Calculated properties

Within RPA@r²SCAN, Sc2AlB3N6 [P31m] (remark: doubtful: it includes the strain energy of another functional's geometry) is found to have an energy relative to the composition-weighted average of AlBN2 and ScBN2 in their P3m1 forms of 17.33 meV per atom.